DFT results

KNi(N2HS2)(CN)2 (P21/c) was studied in r2SCAN+rVV10, where its hole effective mass along [001] equals 1.7 m_0, its effective hole mass mh along the reciprocal axis a* equals 5.4 m_0 and its hole mass along the b-axis equals 7.7 m_0.

C10H18N2S2 (No. 15) was studied in r2SCAN+rVV10, where its hole effective mass along [001] equals 11 m_0 and its hole mass along the b-axis equals 47 m_0.

Within r2SCAN+U+rVV10, W2NCl8 (No. 2) is found to have a hole effective mass mh* at 8° from [001] of 1.6 m_0, an effective hole mass at 7 degrees from the direction perpendicular to the a–c plane of 6.2 m_0 and a hole mass 5° off the a-axis of 28 m_0.

SrCaNF (No. 160) was studied in r2SCAN meta-GGA, where its ab-plane hole mass equals 3.9 m_0.